First-principles data

GGA-PBE run on Mn3WO8 [C2/m, monoclinic] finished: density = 6.318 g/cm³, mean distance to the nearest neighbour = 1.923 Å, lattice constant b = 5.764 Å, mean distance from the W site to its 6 nearest neighbours = 1.937 Å
GGA-PBEsol run on SnZrSrPbO6 [P4/mmm, tetragonal] finished: density = 7.227 g/cm³, mean distance to the nearest neighbour = 2.209 Å, lattice constant a = 4.109 Å, lattice constant c = 16.35 Å, mean distance from the Zr site to its 6 nearest neighbours = 2.060 Å
GGA-PBE run on TaWNbSi6 [I4mm, tetragonal] finished: density = 8.033 g/cm³, mean distance to the nearest neighbour = 2.655 Å, lattice constant a = 3.261 Å, lattice constant c = 24.35 Å, mean distance from the Ta site to its 10 nearest neighbours = 2.698 Å
GGA-PBEsol run on ZrSi5N8 [F-43m] finished: density = 4.440 g/cm³, mean distance to the nearest neighbour = 1.859 Å, lattice constant a = 8.012 Å, mean distance from the Zr site to its 4 nearest neighbours = 1.974 Å
GGA-PBE run on B1 InN finished: density = 8.197 g/cm³, mean distance to the nearest neighbour = 2.354 Å, lattice constant a = 4.708 Å, mean distance from the N site to its 6 nearest neighbours = 2.354 Å [measured: InN (P63mc): density 6.81 g/cm³ (298 K)]
PBE+D3(BJ) run on Sc2OSeTe [R3m] finished: density = 5.421 g/cm³, mean distance to the nearest neighbour = 2.473 Å, lattice constant a = 3.661 Å, lattice constant c = 24.73 Å, mean distance from the Sc site to its first shell of neighbours = 2.533 Å
GGA-PBEsol run on TaLaO4 [P-4m2, tetragonal] finished: density = 8.621 g/cm³, mean distance to the nearest neighbour = 2.162 Å, lattice constant a = 3.606 Å, lattice constant c = 5.685 Å, mean distance from the La site to its 4 nearest neighbours = 2.290 Å
r2SCAN meta-GGA run on TaHfSi2 [P4/mmm, tetragonal] finished: density = 9.659 g/cm³, mean distance to the nearest neighbour = 2.609 Å, lattice constant a = 3.700 Å, lattice constant c = 5.218 Å, mean distance from the Si site to its 6 nearest neighbours = 2.614 Å
PBE+D3(BJ) run on Zr3S4Se2 [P-3m1, trigonal] finished: density = 4.566 g/cm³, mean distance to the nearest neighbour = 2.599 Å, lattice constant a = 3.665 Å, lattice constant c = 17.50 Å, mean distance from the Zr site to its 6 nearest neighbours = 2.600 Å
r2SCAN meta-GGA run on YAlO3 [R3m] finished: density = 5.428 g/cm³, mean distance to the nearest neighbour = 1.961 Å, lattice constant a = 5.206 Å, lattice constant c = 6.409 Å, mean distance from the Y site to its 3 nearest neighbours = 2.472 Å [measured: YAlO3 (perovskite, Pnma): density 5.35 g/cm³ (from unit-cell volume)]
GGA-PBEsol run on ZnY [Fm-3m, cubic] finished: density = 5.176 g/cm³, mean distance to the nearest neighbour = 2.914 Å, lattice constant a = 5.828 Å, shortest distance from Zn to another atom = 2.914 Å
r2SCAN meta-GGA run on Ge2PbSiN4 [I-4, tetragonal] finished: density = 6.700 g/cm³, mean distance to the nearest neighbour = 1.955 Å, lattice constant a = 5.288 Å, lattice constant c = 7.739 Å, mean distance from the Pb site to its 4 nearest neighbours = 2.549 Å
PBE+D3(BJ) run on CdSiO3 [C2/m] finished: density = 5.155 g/cm³, mean distance to the nearest neighbour = 1.752 Å, lattice constant a = 13.55 Å, lattice constant b = 2.978 Å, lattice constant c = 6.056 Å, β of the conventional cell = 96.28 ° [measured: CdSiO3 (rhombic): density 4.93 g/cm³]
GGA-PBEsol run on B2 AlRu, +1% biaxial strain in the (001) plane finished: density = 7.982 g/cm³, mean distance to the nearest neighbour = 2.587 Å, shortest distance from Al to its first shell of neighbours = 2.587 Å, longest distance from Al to its first shell of neighbours = 2.587 Å, strain normal to the (001) plane = -0.962 % [measured: unstrained AlRu (CsCl type (B2), Pm-3m): density 7.87 g/cm³ (theoretical density)]
r2SCAN meta-GGA run on ordered Ba0.5Ca0.5HfO3 [Pmm2, orthorhombic] finished: density = 7.450 g/cm³, mean distance to the nearest neighbour = 2.166 Å, lattice constant a = 4.117 Å, lattice constant b = 8.217 Å, lattice constant c = 4.153 Å, mean distance from the Ca site to its 4 nearest neighbours = 2.475 Å
GGA-PBE run on RuNi [R-3m, rhombohedral] finished: density = 10.61 g/cm³, mean distance to the nearest neighbour = 2.591 Å, lattice constant a = 2.620 Å, lattice constant c = 12.62 Å, mean distance from the Ru site to its 12 nearest neighbours = 2.605 Å
GGA-PBEsol run on ordered Hf0.5Ti0.5Sn0.5Si0.5O4 [Pmmm, orthorhombic] finished: density = 6.365 g/cm³, mean distance to the nearest neighbour = 1.941 Å, lattice constant a = 3.013 Å, lattice constant b = 6.580 Å, lattice constant c = 6.594 Å, mean distance from the Ti site to its 6 nearest neighbours = 1.996 Å
r2SCAN meta-GGA run on Cr6C5 [C2/m, monoclinic] finished: density = 6.079 g/cm³, mean distance to the nearest neighbour = 1.889 Å, lattice constant a = 5.006 Å, lattice constant b = 8.684 Å, lattice constant c = 4.966 Å, β of the conventional cell = 109.7 °
r2SCAN meta-GGA run on Al3Ta [Cmmm, orthorhombic] finished: density = 6.731 g/cm³, mean distance to the nearest neighbour = 2.726 Å, lattice constant a = 5.452 Å, lattice constant b = 8.308 Å, lattice constant c = 2.853 Å, mean distance from the Ta site to its 12 nearest neighbours = 2.840 Å [measured: Al3Ta (I4/mmm): density 7.02 g/cm³ (given as specific gravity)]
GGA-PBEsol run on L12 Ni3Pt [Pm-3m] finished: density = 13.22 g/cm³, mean distance to the nearest neighbour = 2.545 Å, lattice constant a = 3.599 Å, mean distance from the Pt site to its 12 nearest neighbours = 2.545 Å [measured: a = 3.65 Å (L1_2)]
r2SCAN meta-GGA run on ZrSn2GeS4Se4 [C2, monoclinic] finished: density = 3.898 g/cm³, mean distance to the nearest neighbour = 2.378 Å, lattice constant a = 8.487 Å, lattice constant b = 10.03 Å, lattice constant c = 8.469 Å, β of the conventional cell = 91.64 °
rev-vdW-DF2 run on PtMoTe4 [P-3m1] finished: density = 8.673 g/cm³, mean distance to the nearest neighbour = 2.729 Å, lattice constant a = 3.881 Å, lattice constant c = 11.76 Å, mean distance from the Te site to its 3 nearest neighbours = 2.729 Å
r2SCAN meta-GGA run on ordered Zn0.25Cd0.75S [Pm, monoclinic], P1 order with 42% unlike pairs finished: density = 4.615 g/cm³, mean distance to the nearest neighbour = 2.441 Å, lattice constant a = 6.653 Å, lattice constant b = 4.056 Å, lattice constant c = 7.078 Å, β of the conventional cell = 90.13 °
PBE+D3(BJ) run on ordered Sn0.5Ge0.5Se2 [P-1, triclinic] finished: density = 5.890 g/cm³, mean distance to the nearest neighbour = 2.616 Å, lattice constant a = 7.467 Å, lattice constant b = 7.468 Å, lattice constant c = 12.41 Å